Calculated properties

crystal, symmetry, system, theory, remark, result, measured
Hf3ZnO, Cmcm, "(110) surface, 6.4 Å film", vdW-DF-C09, -, average DOS within approximately ±0.2 eV of the Fermi level 0.999 states/eV per atom, -
Cd4HgZnS6, P3m1, "neutral S vacancy (site 2 of 6), 36-atom cell", HSE06, -, calculated width of the largest electronic gap close to E_F 1.393 eV; calculated gap between the highest occupied and lowest unoccupied levels 1.393 eV, -
BPSe4, I-4, -, PBEsol, -, calculated width of the largest electronic gap close to E_F 0.892 eV; calculated gap between the highest occupied and lowest unoccupied levels 0.892 eV, -
monoclinic In₅Se₆Sn, No. 8, far pair, HSE06, "doubtful: the average over energy may be far from the value at the Fermi level itself, and can even change the other way", average DOS within approximately ±0.4 eV of the Fermi level 0.109 states/eV per atom, -
tetragonal AsAuO₄ (100) surface, No. 82, 9.0 Å film, HSEsol+SOC, -, calculated E_g 3.34 eV, -
Rb4Al5In, Imm2, -, PET-OMat-S (machine-learned potential), -, volume per atom 34.0 A^3/atom, -
RuRhCoAl, P3m1, "neutral Al-on-Ru antisite, 36-atom cell", PBEsol, doubtful, net magnetic moment of the simulation cell (spin only) 18.89 μB, -
trigonal Ba₂InPt₄Sn (101̄0) surface, No. 164, 4.0 Å film, r2SCAN, -, average DOS within approximately ±0.2 eV of the Fermi level 0.518 states/eV per atom, -
UReB3, P63/mmc, "Y substituting for U, 1 in 6", PBEsol, -, average DOS within approximately ±0.4 eV of the Fermi level 0.518 states/eV per atom, -
Ca5InGa2, I4/mcm, -, PET-MAD-S 1.6 (machine-learned potential), -, elastic stiffness constant C44 21.74 GPa; isotropic Poisson ratio (VRH) 0.272, -
tetragonal Al₃Fe₄ (001) surface, No. 139, 9.8 Å film, HSE06, -, average DOS within approximately ±0.2 eV of the Fermi level 0.277 states/eV per atom; highest spin magnetic moment among all atomic sites 2.897 μB, -
monoclinic Al₃C₃Hf₄Ti₂, No. 15, -, HISS, -, average DOS within approximately ±0.4 eV of the Fermi level 0.255 states/eV per atom, -
Rh4Ag5, I4/mmm, -, SOGGA, doubtful: it includes the strain energy of another functional's geometry, formation energy from the elements 0.31 eV per atom, -
monoclinic Na₂O₁₃Ti₆, No. 12, -, SOGGA11, -, calculated width of the largest electronic gap close to E_F 3.199 eV; calculated gap between the highest occupied and lowest unoccupied levels 3.199 eV, band gap 3.5 eV (powder)
tetragonal FeGeHf, No. 129, -, PBEsol, -, volume per atom 15.3 A^3/atom, -
hexagonal CaO₃Ru, No. 182, "In atom occupying a Ca lattice site (InCa), 1 in 6", r2SCAN, -, lattice parameter a 5.443 Å; c lattice constant 5.089 Å; average nearest-neighbor distance at the 6-coordinate dopant site 2.238 Å; relative variation of the volume per atom -1.762 %, -
tetragonal Co₅Pt₄, No. 139, -, MEAM (force field), -, "elastic stiffness constant C44 117.7 GPa; isotropic Poisson ratio (VRH) 0.336; isotropic aggregate V_P 4.794 km/s; speed of sound (shear waves, polycrystal) 2.383 km/s; elastic-constant Debye temperature T_D 336.3 K", -
tetragonal CrGe₃Ti₄ (101) surface, No. 140, 8.8 Å film, HSE06, -, work function φ 3.97 eV, -
hexagonal Al₃Ni₂Sc, No. 194, "neutral Al vacancy (VAl) (4-fold site), 48-atom cell, from the pure elements", AM05, doubtful: it includes the strain energy of another functional's geometry, defect formation energy 1.90 eV, -
T-NbO₄Y, -, "Sb atom occupying an Y lattice site (SbY), 1 in 8", PBEsol, doubtful: the cell's symmetry or starting geometry may have kept it from a lower structure, substitutional energy 7.09 eV, -
trigonal Ir₂RuSi₂ (112̄0) surface, No. 164, 11.9 Å film, vdW-DF-C09, -, work function φ 4.85 eV, -
monoclinic Al₂Ga₂Pd₂Sc₃, No. 6, -, SevenNet-0 (machine-learned potential), -, B_0 97 GPa, -
cubic FeMgPtRh, No. 216, -, r2SCAN, -, average DOS within approximately ±0.2 eV of the Fermi level 0.750 states/eV per atom; average band velocity magnitude at E_F 2.584 10⁵ m/s; spin polarization near the Fermi level -66.10 %; highest spin magnetic moment among all atomic sites 3.517 μB, -
SnGe3Se3Te, Cm, "(010) surface, 6.1 Å film", PBEsol, -, ionization energy 4.71 eV, -
trigonal Co₂Hf₃Zn₃, No. 157, "Fe atom occupying a Co lattice site (FeCo), 1 in 6", PBEsol, -, substitutional energy 0.44 eV, -
triclinic Cd₂Hg₃S₆Se₂Zn₃, No. 1, -, PBEsol, -, directionally averaged hole effective mass (harmonic mean) 0.178 m_e; CdZn₃S₃Se–CdHg₃S₃Se mixing energy (Cm endmembers as reference) 3.471 meV atom⁻¹, -
tetragonal IrMgZn₂ (100) surface, No. 119, 5.6 Å film, PET-MAD-S 1.6 (machine-learned potential), -, surface energy γ 1.49 J/m2, -
D019 Fe3Ga, P63/mmc, "As substituting for Ga, 1 in 6", PBEsol, -, average DOS within approximately ±0.4 eV of the Fermi level 0.791 states/eV per atom; spin polarization near the Fermi level -6.81 %; net magnetic moment of the simulation cell (spin only) 38.08 μB; highest spin magnetic moment among all atomic sites 2.190 μB, -
tetragonal Pd₂ScY (110) surface, No. 123, 4.7 Å film, LDA, doubtful: it includes the strain energy of another functional's geometry, surface energy γ 1.21 J/m2, -
monoclinic CuO₃V (010) surface, No. 8, 9.4 Å film, HSE06, -, "calculated direct gap E_g,dir 0.665 eV", -
monoclinic Ba₂InTe₄, No. 11, "neutral In-on-Te antisite (InTe) (site 2 of 3), 28-atom cell", PBEsol, doubtful, average DOS within approximately ±0.4 eV of the Fermi level 0.197 states/eV per atom, -
tetragonal B₂In₂PSb₃, No. 115, -, r2SCAN, -, average DOS within approximately ±0.4 eV of the Fermi level 0.086 states/eV per atom, -